Computed values

Calculations on RbCaF3 (I4/mcm) with r2SCAN+rVV10 yield an E_f of -3.8 eV/atom.
Calculations on ferrous telluride (Cmme, no. 67) with r2SCAN+rVV10 yield an E_f of -0.1 eV/atom.
Calculations on divanadium pentoxide (Fdd2, no. 43) with r2SCAN+U yield an E_f of -2.2 eV/atom. When V2O5 (Pmmn) is measured, the formation enthalpy is -1600 kJ/mol (298 K).
With GGA-PBE, we obtain for SnMnNa2S4 (P2/m, no. 10) an E_f of -0.8 eV/atom.
With r2SCAN+U, we obtain for Ba2NiUO6 (Fm-3m) an E_f of -3.0 eV/atom.
With r2SCAN+rVV10, we obtain for Zr3O5(SO4) (P-3) an E_f of -3.0 eV/atom.
Calculations on Cd2MnI6 (P-31m) with r2SCAN+rVV10 yield an E_f of -0.7 eV/atom.
Calculations on CoNi2B3 (Cmcm) with r²SCAN yield an E_f of -0.3 eV/atom.
With r²SCAN, we obtain for NiTeSe (P3m1) an E_f of -0.3 eV/atom.
Calculations on HgTi3N (Cmcm, no. 63) with r²SCAN yield an E_f of -0.9 eV/atom.
With r²SCAN, we obtain for Mo2VCsO8 (P-3m1, no. 164) an E_f of -2.3 eV/atom.
Calculations on PrAsTe (Pnma) with r²SCAN yield an E_f of -1.4 eV/atom.
With r2SCAN+U, we obtain for Fe3Na2O6 (C2/m, no. 12) an E_f of -1.6 eV/atom.
With r2SCAN+rVV10, we obtain for CaBaTe2 (P4/nmm, no. 129) an E_f of -2.0 eV/atom.
Calculations on Co2Se2ICl (Pmm2, no. 25) with r2SCAN+rVV10 yield an E_f of -0.4 eV/atom.
Calculations on MnO5S (C2/c, no. 15) with GGA-PBE yield an E_f of -1.3 eV/atom.